Calculated properties

rev-vdW-DF2 gives the cyclic adsorbate cyclo[CH2CH2CH2CH2CH2CH2] on a Pt(111) slab a C–C bond length in the adsorbate of 1.53 Å. rev-vdW-DF2 predicts that CH3CH2CH3* on Ir(100) has a C–C bond length in the adsorbate of 1.52 Å and a d_C–H of the adsorbed species of 1.15 Å.